{"formula": "thermal ALD of Ir on Ir(111) from IrCl3, then O2, then H2", "case": "doses: 10 Pa for 2 s then 100 Pa for 10 s then 100 Pa for 10 s, with 5 s purges", "xc": "a mean-field microkinetic model on r2SCAN+rVV10//rev-vdW-DF2 (worse than guessing on published processes)", "remark": "this model missed its lab check; self-limited growth", "net growth per cycle (GPC) of Ir at 100 °C [atoms/nm²]": 0.24, "net growth per cycle (GPC) of Ir at 200 °C [atoms/nm²]": 3.7}